Computed values

orthorhombic Cd₂Mg₂SeTe₃ [Fmm2]
functional: optPBE-vdW
polycrystalline transverse sound velocity: 1.692 km s⁻¹
Debye characteristic temperature from elastic data: 175.3 K

GaAl2N2As [P21]
functional: PBEsol
polycrystalline transverse sound velocity: 4.014 km s⁻¹
Debye characteristic temperature from elastic data: 555.3 K

Cd6TeS4Se [Cm]
functional: Stillinger-Weber (force field)
polycrystalline transverse sound velocity: 2.581 km s⁻¹
Debye characteristic temperature from elastic data: 285.4 K

cubic NbAlCaSrO₆ [F4̄3m]
functional: AM05
polycrystalline transverse sound velocity: 4.693 km s⁻¹
Debye characteristic temperature from elastic data: 686.7 K